We ran MACE-MPA-0 (machine-learned potential) on cubic BN (+0.5% (001) biaxial strain) and found that its strain energy Es is 0.705 meV atom⁻¹ and its mean biaxial stress (tension positive) is 3.890 GPa.